First-principles data

crystal & symmetry & case & theory & result \\
\hline
GaGeP & P3m1 & (11-20) surface & r²SCAN & IP 5.18 eV \\
HfRaTe₃ & Pnma, #62 & - & HSE & theoretical E_g^dir 0.85 eV \\
(001)-oriented copper(I) perrhenate surface & Cmcm, #63 & - & r2SCAN+U & surface energy per unit area 0.25 J m⁻² \\
KTaSb2O6 & Pa-3 & (100) surface & r²SCAN & IP 4.89 eV \\
potassium hydroxide & Cmc2₁, #36 & - & HSE & theoretical band-gap energy 5.74 eV \\
Be₂ScYB₂ & P-3m1, #164 & - & r²SCAN & formation energy per atom -0.32 eV per atom \\
NbBaO₂N & P4mm, #99 & - & r2SCANh & magnetization M 0.00 μB per atom \\
MoNbTiSb₂Te₅ & Cm, #8 & - & HSE & theoretical E_g^dir 1.07 eV \\